DFT results

| Crystal | Space group | System | Functional | Remark | Average electron effective mass [m0] |
|---|---|---|---|---|---|
| thortveitite-type Mg$_2$As$_2$O$_7$ | C2/m, No. 12 | -2% axial strain in the [100] direction | WC | - | 0.39 |
| InAlN2 | Cm | +1.2% uniaxial strain along [010] | PBE+D3 | - | 0.18 |
| B$_3$NP$_2$ | P3m1, No. 156 | - | DFT-LDA | - | 0.41 |
| Cs2PdI2F4 | C2/m | +0.5% uniaxial strain along [010] | DFT (PBE) | doubtful | 0.20 |